IrKTe2 in No. 164 was studied in HISS, where its lowest optical phonon frequency at Γ (imaginary shown as negative) equals 90.31 1/cm.

Within GFN1-xTB (tight binding), lead diselenide in No. 140 is found to have a lowest optical phonon frequency at Γ (imaginary shown as negative) of 34.72 1/cm.

Within hybrid DFT (HSE06), K3F2Br in No. 71 is found to have a lowest optical phonon frequency at Γ (imaginary shown as negative) of 48.77 1/cm.

TiZr3P2S4 in No. 6 was studied in r2SCAN+D3(BJ), where its lowest optical phonon frequency at Γ (imaginary shown as negative) equals 102.1 1/cm.

Within PET-OMAD-S (machine-learned potential), SnRe3 in No. 223 is found to have a lowest optical phonon frequency at Γ (imaginary shown as negative) of 29.12 1/cm.

Within DFT (r2SCAN), Ga5N3As2 in No. 160 is found to have a lowest optical phonon frequency at Γ (imaginary shown as negative) of 49.93 1/cm.

Within hybrid DFT (HSE06), Zn2Cu2La in No. 139 ((110) in-plane biaxial strain of +1%) is found to have a lowest optical phonon frequency at Γ (imaginary shown as negative) of 93.87 1/cm.

Within PET-OMat-S (machine-learned potential), Sc4AsSe3 in Cmmm (+3% biaxial strain in the (001) plane) is found to have a lowest optical phonon frequency at Γ (imaginary shown as negative) of 67.50 1/cm.